DFT results

| Compound | System | Theory | Remark | Result |
|---|---|---|---|---|
| α-cristobalite SiO2(101) surface with 4.9 single silanol groups per nm² | band of the Si-O stretch of OH bonded to Si (mixed with the motion of the slab's own bonds; the higher in wavenumber of 2 such; one mode per cell) at the reacting site before the step O-HfCl3* + H2O → O-HfCl2(OH)* + HCl (earlier: HfCl4 binds at O-H and loses Cl as HCl), 1.6 nm² cell | rev-vdW-DF2 | - | avg. bond length (stretching bonds) 1.625 Å |
| β-Si3N4(0001) with 6.0 NH2 and 6.0 NH per nm² | band of the Si-N stretch of NH2 bonded to Mo and Si (one mode per cell) at the reacting site after the step Mo(CO)6 → Mo(CO)5* + CO, 1.5 nm² cell | rev-vdW-DF2 | the product may have lower forms | avg. bond length (stretching bonds) 1.787 Å |
| clean (110) surface of molybdenum | band of the symmetric C-H stretch of CH2 bonded to C and Zn (one mode per cell) at the reacting site after the step ZnEt2 → ZnEt* + Et*, 1.1 nm² cell | PBEsol | the product may have lower forms | avg. bond length (stretching bonds) 1.106 Å |
| otherwise clean Si(001)-(2×1) surface | band of the Si-H stretch of SiH bonded to two Ge and Si (one mode per cell) at the reacting site after the step SiH2* → SiH* + H* (bridging neighbouring atoms of two dimers in one row (Ge and Ge)), 2.4 nm² cell | PBEsol | the product may have lower forms | avg. bond length (stretching bonds) 1.527 Å |
| hydroxylated m-ZrO2(-111) with 4.5 bridging OH/nm² | band of the O-H stretch of OH bonded to Hf and Zr (one mode per cell) at the reacting site after the step O-HfCl3* + H2O → O-HfCl2(OH)* + HCl (earlier: HfCl4 binds at O-H and loses Cl as HCl), 1.3 nm² cell | r²SCAN+rVV10 | the product may have lower forms | avg. bond length (stretching bonds) 0.966 Å; k∥ (Cartesian, interatomic, along the bond) 47.4 eV/Å² |
| HfO2(-111) (monoclinic, hydroxylated, terminal OH 2.3/nm², bridging OH 2.3/nm²) | band of the Ti-O stretch of O bonded to Hf and Ti (mixed with the bend of OH bonded to two Hf; one mode per cell) at the reacting site after the step O-H* + TiCl4 → O-TiCl3* + HCl, 1.3 nm² cell | PBEsol | the product may have lower forms | avg. bond length (stretching bonds) 1.737 Å |
| hydroxylated α-Al2O3(0001), with 15.3 bridging OH per nm² | band of the antisymmetric C-H stretch of CH2 bonded to C and Si (mixed with the antisymmetric C-H stretch of CH3 bonded to C; one mode per cell) at the reacting site after the step O-H* + Si(nPr)Cl3 → O-Si(nPr)Cl2* + HCl, 1.4 nm² cell | rev-vdW-DF2 | the product may have lower forms | avg. bond length (stretching bonds) 1.103 Å |
| clean (111) surface of iridium | band of the C-H stretch of CH3 bonded to N (the higher in wavenumber of 2 such; 4 modes per cell) at the reacting site after the step Hf(NMe2)4 → Hf(NMe2)3* + NMe2*, 1.0 nm² cell | rev-vdW-DF2 | the product may have lower forms | avg. bond length (stretching bonds) 1.108 Å |
| clean (110) surface of tungsten | band of the C-C stretch of CH3 bonded to C (mixed with the C-C stretch of C bonded to three C and Ru; the lower in wavenumber of 2 such; one mode per cell) at the reacting site after the step Ru(dmbd)(CO)3 → Ru(dmbd)(CO)2* + CO* (dmbd = 2,3-dimethylbutadiene), 1.1 nm² cell | rev-vdW-DF2 | the product may have lower forms | avg. bond length (stretching bonds) 1.503 Å |
| TiN(111) terminated by a full O layer in the next N positions, with H bound to one O in three | band of the O-H stretch of OH bonded to three Ti (4 modes per cell), 0.9 nm² cell | r²SCAN+rVV10 | an idealized termination | avg. bond length (stretching bonds) 0.963 Å; k∥ (Cartesian, interatomic, along the bond) 49.0 eV/Å² |
| amorphous InGaZnO4 with 6.9 OH per nm² | band of the symmetric C-H stretch of CH2 bonded to C and Zn (one mode per cell) at the reacting site after the step O-H* + ZnEt2 → O-ZnEt* + C2H6, 1.2 nm² cell | PBEsol | one small patch, and a learned potential made the glass; the product may have lower forms | avg. bond length (stretching bonds) 1.105 Å |
| Ge(100)-(2×1), with one OH and one H on each dimer, and every OH on the same side of the row | band of the C-C stretch of CH3 bonded to C (mixed with the N-C stretch of CH3 bonded to N; N-C stretch of CH2 bonded to C and N; the 2nd highest in wavenumber of 3 such; one mode per cell) at the reacting site after the step O-H* + Hf(NEtMe)4 → O-Hf(NEtMe)3* + HNEtMe, 1.3 nm² cell | rev-vdW-DF2 | the product may have lower forms | avg. bond length (stretching bonds) 1.530 Å |